First-principles data

formula & case & method & remark & result \\
\hline
non-crystalline GeSe₂ & one HF molecule, solute at rest in its lowest-energy site in one amorphous cell, centred 2.66 Å from the nearest atom of the solute-free host, minimum solute–host separation r(H–Se) = 2.13 Å & r2SCAN+rVV10 & a learned potential made the glass & Bader charge of the molecule -0.11 e; bond length in the molecule 0.968 Å; largest displacement of an atom of the glass 0.40 Å; strain energy of the glass 0.10 eV \\
Si₃₀B₈O₇₂ model of borosilicate glass with four B for every 15 Si & one HF molecule, at one cell's bottleneck, in a ring of 8 Si and 8 O atoms, centred 2.22 Å from the nearest atom of the undisturbed glass, closest contact H to O 1.70 Å, at the transition state & r2SCAN+rVV10 & the glass is a bond-switching model & Bader charge of the molecule -0.04 e; bond length in the molecule 0.950 Å; largest displacement of an atom of the glass 0.44 Å; strain energy of the glass 0.28 eV \\
OSG network (SiCOH) of composition Si₃₂C₁₆O₄₈H₃₂ whose bridging units are 25% CH₂ & one H2 molecule, at one cell's bottleneck, in a ring of 8 Si, 2 C and 6 O atoms, centred 2.17 Å from the nearest atom of the undisturbed glass, closest contact H to H 2.06 Å, at the transition state & r2SCAN+rVV10 & the glass is a bond-switching model & Bader charge of the molecule 0.00 e; bond length in the molecule 0.738 Å; largest displacement of an atom of the glass 0.30 Å; strain energy of the glass 0.08 eV \\
amorphous Y2O3 & one H2 molecule, at one cell's bottleneck, in a ring of 5 Y and 5 O atoms, centred 1.3 Å from the nearest atom of the undisturbed glass, closest contact H to O 1.81 Å, at the transition state & r2SCAN+rVV10 & a learned potential made the glass; bonds of the glass change; for the intact gas, which may also react with the glass & Bader charge of the molecule -0.09 e; bond length in the molecule 0.782 Å; largest displacement of an atom of the glass 1.05 Å; strain energy of the glass 1.00 eV \\
non-crystalline As₂Se₃ & one CH4 molecule, at the TS, bottleneck of one cell, d(center–nearest atom) = 2.14 Å in the unperturbed host, guest–host d_min = 2.55 Å for H···As & r2SCAN+rVV10 & a learned potential made the glass; one of the path's saddles is unconfirmed, so the barrier may be too low; a lower path may be missing & Bader charge of the molecule -0.05 e; longest bond length in the molecule 1.092 Å; largest displacement of an atom of the glass 1.04 Å; strain energy of the glass 0.59 eV \\
amorphous GeO2 & one NH3 molecule, at one cell's bottleneck, in a ring of 11 Ge and 11 O atoms, centred 2.21 Å from the nearest atom of the undisturbed glass, closest contact H to O 1.84 Å, at the transition state & r2SCAN+rVV10 & a learned potential made the glass; a lower path may be missing & Bader charge of the molecule 0.06 e; longest bond length in the molecule 1.020 Å; largest displacement of an atom of the glass 0.50 Å; strain energy of the glass 0.68 eV \\
amorphous Na2Si2O5 & one N2 molecule, at one cell's bottleneck, in a ring of 4 Na, 3 Si and 7 O atoms, centred 1.28 Å from the nearest atom of the undisturbed glass, closest contact N to Na 2.48 Å, at the transition state & r2SCAN+rVV10 & a learned potential made the glass; bonds of the glass change; a lower path may be missing & Bader charge of the molecule -0.07 e; bond length in the molecule 1.113 Å; largest displacement of an atom of the glass 2.18 Å; strain energy of the glass 1.18 eV \\
amorphous SiO2 with one OH group to six Si (modelled as Si36O75H6) & one Cl2 molecule, at one cell's lowest site, centred 3.11 Å from the nearest atom of the undisturbed glass, closest contact Cl to O 2.66 Å, at rest & r2SCAN+rVV10 & the glass is a bond-switching model & Bader charge of the molecule -0.01 e; bond length in the molecule 1.985 Å; largest displacement of an atom of the glass 0.12 Å; strain energy of the glass 0.04 eV \\
amorphous SiOₓ with x = 1.75 (modelled as Si40O70) & one N2 molecule, at one cell's bottleneck, in a ring of 7 Si and 7 O atoms, centred 1.96 Å from the nearest atom of the undisturbed glass, closest contact N to O 2.54 Å, at the transition state & r2SCAN+rVV10 & the glass is a bond-switching model & Bader charge of the molecule -0.02 e; bond length in the molecule 1.113 Å; largest displacement of an atom of the glass 0.62 Å; strain energy of the glass 0.57 eV \\
non-crystalline La₂Si₂O₇ & one triplet O2 molecule, static geometry at the minimum-energy site of one simulation cell, centre 1.63 Å from the closest atom of the guest-free glass, closest contact O···O = 2.64 Å & r2SCAN+rVV10 & a learned potential made the glass; bonds of the glass change; the search can miss sites where the gas takes an electron or reacts & Bader charge of the molecule -0.14 e; share of the free molecule's spin that stays on it 0.93; bond length in the molecule 1.235 Å; largest displacement of an atom of the glass 1.75 Å; strain energy of the glass 0.63 eV; strain energy that stays once the gas is removed 0.36 eV \\
non-crystalline SnO₂ & one H2O molecule, solute at rest in its lowest-energy site in one amorphous cell, centred 1.72 Å from the nearest atom of the solute-free host, minimum solute–host separation r(H–O) = 1.38 Å & r2SCAN+rVV10 & a learned potential made the glass; bonds of the glass change; for the intact gas, which may also react with the glass & Bader charge of the molecule 0.02 e; longest bond length in the molecule 1.075 Å; largest displacement of an atom of the glass 1.01 Å; strain energy of the glass 1.09 eV; strain energy that stays once the gas is removed 0.04 eV \\
non-crystalline Zr₂Al₂O₇ & one N2 molecule, solute at rest in its lowest-energy site in one amorphous cell, centred 2.51 Å from the nearest atom of the solute-free host, minimum solute–host separation r(N–Al) = 2.16 Å & r2SCAN+rVV10 & a learned potential made the glass; for the intact gas, which may also react with the glass & Bader charge of the molecule -0.17 e; bond length in the molecule 1.109 Å; largest displacement of an atom of the glass 0.14 Å; strain energy of the glass 0.24 eV \\